Calculated properties

1. Hf-Ti-Ru-Ir compound Hf3Ti3Ru4Ir2 (No. 123): HSE06 volume 15.7 Å³ per atom